We ran r²SCAN+U on the (001) face of triclinic CrCaP₂O₇ in P-1 (CaO termination above O) and found that its Ca surface-atom displacement along the outward normal, referenced to the slab center is -0.74 angstrom and its O surface-atom displacement along the outward normal, referenced to the slab center is 0.02 angstrom. We ran r²SCAN+rVV10 on the (001) face of orthorhombic SeS in Fddd (Se termination above 2 S) and found that its Se surface-atom displacement along the outward normal, referenced to the slab center is 0.01 angstrom.